PET-OMat-S (machine-learned potential) predicts that ReMn₂Sn (Fm-3m) has a shear modulus (VRH average) of 40.16 GPa, a Hill-averaged Young's modulus of 113.7 GPa, a C11 of 252.1 GPa, a C12 of 212.9 GPa, a C44 of 64.70 GPa and a Voigt-Reuss-Hill Poisson ratio ν_VRH of 0.416.
DFT (LDA) predicts that BScN2 (P-4m2) has a me* of 0.66 mₑ.
DFT (PBE) predicts that ilmenite-type NaNbO3 (R-3) (remark: doubtful) has a hole effective mass mh* harmonically averaged over directions of 2.627 mₑ.
DFT (PBE) gives Al3PN2 (Cmc21) (-4.5% uniaxial strain along [001], other dimensions held) a me* of 0.37 mₑ.
DFT (PBEsol) predicts that silica (Ima2) (-1% biaxial strain in the (001) plane) has a length of lattice vector a of 9.766 Å, a length of lattice vector b of 8.529 Å, a c lattice constant of 5.134 Å, a density of 1.867 g cm⁻³, a mean nearest-neighbour (NN) spacing of 1.614 Å and a shortest center-to-vertex distance in the O coordination polyhedron of 1.606 Å. Experimentally, unstrained SiO2 (hexagonal) has a density of 2650 kg/m³ (298 K).
DFT (PBEsol) gives Sr₂TiRuO₆ (P4/mmm) (-2.4% biaxial strain in the (100) plane) a total magnetic moment per atom of 0.00 μB/atom.
DFT (r2SCAN) predicts that wurtzite SiGe (P63mc) (remark: doubtful: it includes the strain energy of another functional's geometry) has an E − E(R3) of 5.30 meV atom⁻¹.
SevenNet-0 (machine-learned potential) gives NaKO (F-43m) (remark: without LO-TO splitting) a highest-frequency Γ mode without LO–TO splitting of 221 cm-1.
DFT (PBE) gives Ti6V13Ga7 (R-3m) a V/N of 14.9 Å³/atom.
DFT (PBEsol) gives BaAl2B2O7 (R32) (+1.5% biaxial strain in the (0001) plane) a length of lattice vector a of 5.092 Å, a c lattice constant of 24.10 Å, a density of 2.991 g cm⁻³, a mean nearest-neighbour (NN) spacing of 1.571 Å, a shortest center-to-vertex distance in the O coordination polyhedron of 1.380 Å and a distance from O to its farthest first-shell neighbor of 1.686 Å. Experimentally, unstrained BaAl2B2O7 (R32) has a = 5.001, c = 24.387 Å (single crystal).
DFT (PBE) gives Bi2RuFeO6 (R3) a formation energy per atom of -1.05 eV/atom.
DFT (r2SCAN) gives IrPt (R-3m) (+3% biaxial strain in the (10-10) plane, other dimensions held) (remark: without LO-TO splitting) a highest-frequency Γ mode without LO–TO splitting of 160 cm-1.